Simulation summary

C6H10S6 (C2), at 6 GPa
functional: HSE06+D3(BJ)
theoretical energy band gap: 2.3 eV

Sb2STe2 (#8)
functional: LDA
me*: 0.15 m_0

ZrCdAl2 (P4/mmm), on the lattice of ZrGaAl2
functional: MACE-MPA-0 (machine-learned potential)
bulk elastic modulus: 164 GPa

In4P (#164)
functional: r²SCAN
formation energy per atom: -0.1 eV atom⁻¹

ordered TaSi0.5Ge0.5 (#47)
functional: LDA
near-Fermi-level density of states (DOS, window half-width ≈ 0.2 eV): 0.432 states/eV per atom
⟨vF⟩: 7.931 10⁵ m/s

BiS (bismuth monosulfide) (#164)
functional: r²SCAN+D3(BJ)
unit cell dimension a: 4.093 Å
c: 22.79 Å
density: 7.263 g/cm^3
average distance from each atom to its closest neighbor: 2.821 Å
smallest first-neighbour distance of bismuth: 2.732 Å
longest Bi bond length in the first coordination shell: 2.997 Å
measured: BiS (phase not stated): density 7.7 g/cm³

Y5PAs4 (Immm)
functional: MS-PBEl
theoretical energy band gap: 0.0 eV

VNbTaN3 (#156), (0001)-plane biaxial strain: +1%
functional: r²SCAN
strain perpendicular to the (0001) plane: -0.319 %

RhBaSO6 (#149)
functional: PBEsol
total magnetic moment per atom: 0.1 μB/atom

stannite SnHgCu2S4, at 2 GPa
functional: PBEsol
volume: 20 Å³ per atom

Mo3CrC2N2 (#187)
functional: PBEsol
remark: doubtful: two programs disagree under PBEsol
optical extinction coefficient at a wavelength of 589 nm: 3.503
optical extinction coefficient at a wavelength of 193 nm: 2.233

Ga2MnSbO8 (#65)
functional: r²SCAN
total magnetic moment per atom: 0.2 μB/atom